DFT results

trigonal Mg3Y3Pt2Al [P31m, trigonal], Hf at the Y position (HfY), substituted fraction x = 1/9
functional: WC
density of states within about 0.4 eV of the Fermi level: 0.664 states/eV per atom

monoclinic CoAgCu [C2/m, monoclinic]
functional: PBEsol
formation energy: 0.2 eV/atom